| crystal | system | method | remark | binding energy (positive if bound) relative to interstitial H 4.8 Å into the 4H-SiC (Fermi level at the VBM of 4H-SiC) [eV] | binding energy (positive if bound) relative to interstitial H 4.8 Å into the 4H-SiC (Fermi level at mid-gap of 4H-SiC) [eV] | binding energy (positive if bound) relative to interstitial H 4.8 Å into the 4H-SiC (Fermi level at the CBM of 4H-SiC) [eV] |
|---|---|---|---|---|---|---|
| Si dangling bond with three C neighbors and an added H atom near the 4H-SiC(0001)/Al2O3 interface | 0.9 Å into the 4H-SiC from interface 1, the Si face, (0001), of 4H-SiC against Al2O3 | HSE06 hybrid DFT | one site in one model; a lower structure may be missing; this method missed its lab check | 0.40 | 3.54 | 1.86 |